Calculated properties

| compound | functional | remark | single-path hopping rate in the most favorable direction at 25 °C [s⁻¹] | single-path hopping rate in the most favorable direction at 100 °C [s⁻¹] | single-path hopping rate in the most favorable direction at 250 °C [s⁻¹] | single-path hopping rate in the most favorable direction at 400 °C [s⁻¹] |
|---|---|---|---|---|---|---|
| single silver adatom supported on monolayer HfSe<sub>2</sub> in the 1T phase | transition-state theory on HSE06//r2SCAN+rVV10 with r2SCAN+rVV10's prefactor | the same calculation in r2SCAN+rVV10 missed its lab check on barriers; the program warned about an electronic state; may depend on the cell and k-mesh | 1e+09 | 4.6e+09 | 2.5e+10 | 6.3e+10 |